splitting of an adsorbed CCCC molecule into 2 C2 adspecies on Rh(211) | rev-vdW-DF2 | C-C distance in the transition state (breaking bond): 2.00 Å | magnitude of the transition state's imaginary frequency (rigid slab): 544 cm-1 | net Bader charge on the adsorbate in the transition state: -1.16 e | zero-point correction to the forward barrier: -0.06 eV
splitting of CH₃CH₂C(O)CCHCCHCH* into co-products CH₃CH₂C(O)CCHC* and C₂H₂* on the (110) face of molybdenum | rev-vdW-DF2 (remark: the barrier may be too low, as DFT didn't follow the whole path) | C-C distance in the transition state (breaking bond): 2.04 Å | magnitude of the transition state's imaginary frequency (rigid slab): 219 cm-1 | net Bader charge on the adsorbate in the transition state: -2.96 e | zero-point correction to the forward barrier: -0.06 eV